Simulation summary

When Se on O's site in α-quartz SiO2 (P3221) (in its lowest form at each charge) is calculated with HSE06 (remark: not checked against measurements), the relaxation volume (charge +1, Fermi level at the valence band top) is 19.4 Å³ and the relaxation volume (charge +1, Fermi level at the conduction band bottom) is 36.3 Å³.